Calculated properties

low-density amorphous InGaZnO$_4$ (4.75 g/cm³), O atom (bonded to 1 In, 1 Ga and 1 Zn at 1.82 to 2.04 Å), undefected host, quenched structure no. 2 | HSE06 on r²SCAN geometries (remark: such values missed their lab check; a learned potential made the glass) | ¹⁷O quadrupole coupling constant (C_Q): 5.80 MHz